Simulation summary

According to DD-RSH-CAM, interstitial K in GaAlSb2 in P-4m2 (an ordered alloy) has a d_min(K–Ga), q = +1 of 2.86 Å.